Simulation summary

crystal; symmetry; case; method; remark; result
Ruddlesden-Popper barium orthoplumbate; #139; -; HSE06; -; calculated Eg (direct) 3.11 eV
CdGa4As4S; R3m; -; r²SCAN+rVV10; -; "lattice contribution to the thermal conductivity along a at 300 K (Boltzmann transport, r2SCAN functional) 18.45 W m-1 K-1; r2SCAN lattice thermal conductivity κL in the b direction at 300 K from the phonon Boltzmann equation 18.45 W m-1 K-1; lattice thermal conductivity κL in the c direction at 300 K from the phonon BTE with the r2SCAN functional 9.05 W m-1 K-1; phonon mean-free-path at a normalised accumulated thermal conductivity of 0.5 at 300 K (Peierls–Boltzmann equation, r²SCAN) 79.8 nm; direction-averaged phonon thermal conductivity of the isotopically pure crystal at 300 K from the Boltzmann transport equation with r2SCAN 15.68 W m-1 K-1; 4ph scattering rate Γ_4ph normalised by the total rate for heat-carrying modes at 300 K (BTE with r2SCAN force constants) 15.0 %"
Pd5InP (palladium indium phosphide); #123; -; r2SCAN; -; formation energy per atom -0.60 eV/atom
K3ThF7; Cm; -; G0W0@r²SCAN; -; calculated Eg,dir − Eg (G0W0, no excitonic effects) 0.07 eV
intermetallic La2Ni3; #64; -; r2SCAN; -; net spin moment 0.00 μ_B/atom
BaSb2O6; P-31m; temperature: 300; HSE06; -; "lattice thermal conductivity along the most conductive direction at 300 K from the Boltzmann transport equation with HSE06 10.81 W m-1 K-1; direction-averaged LTC in the isotopically pure limit at 300 K (phonon BTE at the HSE06 level) 8.53 W m-1 K-1; 4-phonon scattering normalised by total scattering for heat-transporting modes at 300 K (phonon Boltzmann equation, HSE06 hybrid DFT) 8.0 %; phonon mean free path at 50% cumulative lattice thermal conductivity at 300 K (BTE, HSE06) 24.5 nm; lattice thermal conductivity along the a axis at 300 K from the Boltzmann transport equation with HSE06 10.81 W m-1 K-1; κph,b (300 K, HSE06 BTE) 10.81 W m-1 K-1"
Li2MnSnSe4 (lithium manganese tin selenide); #82; -; derived from displacements and Berry phases for the dielectric response (r²SCAN); -; mean polar phonon frequency 174 cm⁻¹
lithium manganese hydroxyphosphate (LiMn(PO4)(OH)); #2; -; Boltzmann equation in r²SCAN; -; "Wigner coherence term as a fraction of the total lattice thermal conductivity at 300 K (r2SCAN, Boltzmann transport) 9.32 %; mean phonon Γ/ω at 300 K (r2SCAN BTE) 2.70 %"
Sc5Se8 (scandium selenide); #12; -; r2SCAN; -; formation energy per atom -1.82 eV/atom
ordered Mg0.75Zn0.25O; #221; -; DD-r²SCANH with spin-orbit coupling; -; Eg^dir − Eg (DD-r2SCANH) 1.10 eV
intermetallic Er2PdGa3; #8; -; r2SCAN; -; "r2SCAN resistivity of a square wire of width 8 nm at 300 K, including any spin-orbit correction 49.5 μΩ·cm; r2SCAN Drude scattering time τ of electrons at 300 K, including any SOC correction 9.1 fs; phonon contribution to the resistivity at 77 K from Ziman's formula with the r2SCAN functional and any spin-orbit coupling (SOC) correction 8.20 μΩ·cm; r2SCAN plasma energy including any spin-orbit correction 3.58 eV; phonon-limited (1/ρ)(dρ/dT) at T = 300 K 0.349 % per K; ratio of worst-direction to best-direction resistivity in r2SCAN, after any SOC correction 1.71"
FeNbO4; C2/m; -; r2SCAN; -; formation energy per atom -2.39 eV/atom
Na2VO3 (sodium vanadium oxide); #15; temperature: 300; Boltzmann equation in r²SCAN; without scattering by spins; "BTE-calculated mean phonon thermal conductivity κph at 300 K using the r²SCAN functional 3.87 W m-1 K-1; smallest principal value of the lattice thermal conductivity tensor at 300 K calculated with the r²SCAN functional 3.34 W m-1 K-1; κph anisotropy (most conductive over least conductive direction) at T = 300 K in r2SCAN 1.32"
MgSrLiSiN3; #12; -; r2SCAN; -; "ρ 3.63 g/cc; decomposition energy (negative if stable) 8 meV atom⁻¹; E_coh 4.59 eV/atom"
Y3CuSnSe7 (yttrium copper tin selenide); #173; -; Boltzmann equation in r²SCAN+rVV10; -; "Wigner coherence term as a fraction of the total lattice thermal conductivity at 300 K (r2SCAN, Boltzmann transport) 25.88 %; κL anisotropy (max/min) at 300 K from the r²SCAN phonon BTE 1.06; 300 K lattice thermal conductivity (LTC) in the lowest-κ direction from r2SCAN Boltzmann transport calculations 0.86 W m-1 K-1; mean phonon Γ/ω at 300 K (r2SCAN BTE) 2.39 %; BTE-calculated mean phonon thermal conductivity κph at 300 K using the r²SCAN functional 0.87 W m-1 K-1"
Cs2SnSe3; C2/m; -; r2SCAN; -; "ρ 4.17 g/cc; decomposition energy (negative if stable) -33 meV atom⁻¹; E_coh 3.15 eV/atom"